Computed values

Within r2SCAN, of the electrons alone, at long wavelengths, cubic K2NiF6 (Fm-3m) is found to have a birefringence δ of 0.000 and a refr. index of 1.534.
Within r2SCAN, of the electrons alone, at long wavelengths, hexagonal KGaSi (P63/mmc) is found to have a birefringence δ of 2.157 and a refr. index of 3.797.
NiAs-type BeSe was studied in HSE06, of the electrons alone, at long wavelengths, where its birefringence δ equals 0.125 and its refr. index equals 3.178.
MgBeTe2 (I-42d) was studied in HSE06, of the electrons alone, at long wavelengths, where its birefringence δ equals 0.017 and its refr. index equals 2.439.